MgAu6 (space group P4/mmm) was studied in r²SCAN, where its mean Bader effective charge Q_B of Mg equals 1.66 e and its mean Bader effective charge Q_B of Au equals -0.28 e.

TiNi2Pt (space group Cmcm) was studied in r²SCAN, where its mean Bader effective charge Q_B of Ti equals 1.56 e, its mean Bader effective charge Q_B of Ni equals -0.21 e and its mean Bader effective charge Q_B of Pt equals -1.14 e.

Nd2NiO4 (space group Cmce) was studied in r²SCAN+U, where its mean Bader effective charge Q_B of Nd equals 2.16 e, its mean Bader effective charge Q_B of Ni equals 1.26 e and its mean Bader effective charge Q_B of O equals -1.39 e.

Within r²SCAN, Ti6PdAs2 (space group P-62m) is found to have a mean Bader effective charge Q_B of Ti of 1.04 e, a mean Bader effective charge Q_B of Pd of -2.38 e and a mean Bader effective charge Q_B of As of -1.93 e.

Within r²SCAN, Ca2AgAu2 (space group P4/mbm) is found to have a mean Bader effective charge Q_B of Ca of 1.42 e, a mean Bader effective charge Q_B of Ag of -0.45 e and a mean Bader effective charge Q_B of Au of -1.19 e.

Cu2WO4 (space group P-1) was studied in r²SCAN, where its mean Bader effective charge Q_B of Cu equals 0.73 e, its mean Bader effective charge Q_B of W equals 3.02 e and its mean Bader effective charge Q_B of O equals -1.12 e.

Within r²SCAN, ordered Mg2NiGa0.5Al0.5 (space group P-6m2) is found to have a mean Bader effective charge Q_B of Mg of 1.48 e, a mean Bader effective charge Q_B of Ni of -2.88 e, a mean Bader effective charge Q_B of Ga of -0.77 e and a mean Bader effective charge Q_B of Al of 0.61 e.

C18H20MnN4O6S2 (space group P-1) was studied in r²SCAN+rVV10, where its mean Bader effective charge Q_B of N equals -1.41 e, its mean Bader effective charge Q_B of H equals 0.21 e, its mean Bader effective charge Q_B of Mn equals 1.61 e, its mean Bader effective charge Q_B of C equals 0.39 e, its mean Bader effective charge Q_B of O equals -1.27 e and its mean Bader effective charge Q_B of S equals 0.19 e.

Ca3Ni2Zn3 (space group Pnma) was studied in r²SCAN, where its mean Bader effective charge Q_B of Ca equals 1.32 e, its mean Bader effective charge Q_B of Ni equals -0.99 e and its mean Bader effective charge Q_B of Zn equals -0.66 e.

Zr2Cu7 (space group C2/m) was studied in r²SCAN, where its mean Bader effective charge Q_B of Zr equals 1.56 e and its mean Bader effective charge Q_B of Cu equals -0.45 e.

MgGa2O4 (space group P4122) was studied in r²SCAN, where its mean Bader effective charge Q_B of Mg equals 1.75 e, its mean Bader effective charge Q_B of Ga equals 1.97 e and its mean Bader effective charge Q_B of O equals -1.42 e.

B2 RuSi was studied in r²SCAN, where its mean Bader effective charge Q_B of Ru equals -0.77 e and its mean Bader effective charge Q_B of Si equals 0.77 e.

LaY2Co9 (space group R-3m) was studied in r²SCAN, where its mean Bader effective charge Q_B of La equals 1.36 e, its mean Bader effective charge Q_B of Y equals 1.50 e and its mean Bader effective charge Q_B of Co equals -0.48 e.

Within r²SCAN+rVV10, Na2LaCeSe4 (space group P2/m) is found to have a mean Bader effective charge Q_B of Na of 0.86 e, a mean Bader effective charge Q_B of La of 1.84 e, a mean Bader effective charge Q_B of Ce of 1.81 e and a mean Bader effective charge Q_B of Se of -1.34 e.

LaCdSnH (space group P4/nmm) was studied in r²SCAN, where its mean Bader effective charge Q_B of La equals 1.57 e, its mean Bader effective charge Q_B of Cd equals -0.04 e, its mean Bader effective charge Q_B of Sn equals -0.86 e and its mean Bader effective charge Q_B of H equals -0.67 e.

CaSeBr (space group C2/m) was studied in r²SCAN+rVV10, where its mean Bader effective charge Q_B of Ca equals 1.53 e, its mean Bader effective charge Q_B of Se equals -0.73 e and its mean Bader effective charge Q_B of Br equals -0.80 e.

Fe6Pd12Au (space group R-3) was studied in r²SCAN, where its mean Bader effective charge Q_B of Fe equals 0.68 e, its mean Bader effective charge Q_B of Pd equals -0.32 e and its mean Bader effective charge Q_B of Au equals -0.22 e.

Ir2ZnGe (space group P4/mmm) was studied in r²SCAN, where its mean Bader effective charge Q_B of Ir equals -0.67 e, its mean Bader effective charge Q_B of Zn equals 0.69 e and its mean Bader effective charge Q_B of Ge equals 0.65 e.

CaIrAl5 (space group P4/mmm) was studied in r²SCAN, where its mean Bader effective charge Q_B of Ca equals 1.17 e, its mean Bader effective charge Q_B of Ir equals -5.10 e and its mean Bader effective charge Q_B of Al equals 0.79 e.

Cs2LiMoCl6 (space group R-3m) was studied in r²SCAN+U+rVV10, where its mean Bader effective charge Q_B of Cs equals 0.88 e, its mean Bader effective charge Q_B of Li equals 0.92 e, its mean Bader effective charge Q_B of Mo equals 1.74 e and its mean Bader effective charge Q_B of Cl equals -0.74 e.

Within r²SCAN, TlBiP2S7 (space group P21/c) is found to have a mean Bader effective charge Q_B of Tl of 0.71 e, a mean Bader effective charge Q_B of Bi of 1.47 e, a mean Bader effective charge Q_B of P of 1.58 e and a mean Bader effective charge Q_B of S of -0.76 e.

Cr2P3TeO12 (space group Cc) was studied in r²SCAN+U, where its mean Bader effective charge Q_B of Cr equals 2.02 e, its mean Bader effective charge Q_B of P equals 3.90 e, its mean Bader effective charge Q_B of Te equals 1.89 e and its mean Bader effective charge Q_B of O equals -1.47 e.

Within r²SCAN, Hf2AgAu (space group P4mm) is found to have a mean Bader effective charge Q_B of Hf of 0.97 e, a mean Bader effective charge Q_B of Ag of -0.65 e and a mean Bader effective charge Q_B of Au of -1.18 e.

Within r²SCAN, CeNiAs (space group P-6m2) is found to have a mean Bader effective charge Q_B of Ce of 1.54 e, a mean Bader effective charge Q_B of Ni of -0.45 e and a mean Bader effective charge Q_B of As of -1.09 e.

Zr2AuIn (space group Pmmm) was studied in r²SCAN, where its mean Bader effective charge Q_B of Zr equals 1.19 e, its mean Bader effective charge Q_B of Au equals -1.62 e and its mean Bader effective charge Q_B of In equals -0.76 e.

RbSr2Ta3O10 (space group P4/mmm) was studied in r²SCAN, where its mean Bader effective charge Q_B of Rb equals 0.90 e, its mean Bader effective charge Q_B of Sr equals 1.64 e, its mean Bader effective charge Q_B of Ta equals 2.97 e and its mean Bader effective charge Q_B of O equals -1.31 e.

Within r²SCAN+U, BaNi3V2O8(OH)2 (space group R-3m) is found to have a mean Bader effective charge Q_B of Ba of 1.70 e, a mean Bader effective charge Q_B of Ni of 1.38 e, a mean Bader effective charge Q_B of V of 2.27 e, a mean Bader effective charge Q_B of O of -1.16 e and a mean Bader effective charge Q_B of H of 0.64 e.

Within r²SCAN+rVV10, KMgSb (space group P4/nmm) is found to have a mean Bader effective charge Q_B of K of 0.75 e, a mean Bader effective charge Q_B of Mg of 1.54 e and a mean Bader effective charge Q_B of Sb of -2.29 e.

GaSnCl3 (space group R-3) was studied in r²SCAN+rVV10, where its mean Bader effective charge Q_B of Ga equals 0.74 e, its mean Bader effective charge Q_B of Sn equals 1.31 e and its mean Bader effective charge Q_B of Cl equals -0.68 e.

Within r²SCAN, Ca2MnS3 (space group Pnma) is found to have a mean Bader effective charge Q_B of Ca of 1.53 e, a mean Bader effective charge Q_B of Mn of 1.16 e and a mean Bader effective charge Q_B of S of -1.41 e.

Within r²SCAN+rVV10, C12H17IO3 (space group P21) is found to have a mean Bader effective charge Q_B of C of 0.20 e, a mean Bader effective charge Q_B of H of 0.07 e, a mean Bader effective charge Q_B of O of -1.19 e and a mean Bader effective charge Q_B of I of -0.07 e.

Rb4Tl3AgCl8 (space group R-3m) was studied in r²SCAN+rVV10, where its mean Bader effective charge Q_B of Rb equals 0.85 e, its mean Bader effective charge Q_B of Tl equals 0.71 e, its mean Bader effective charge Q_B of Ag equals 0.63 e and its mean Bader effective charge Q_B of Cl equals -0.77 e.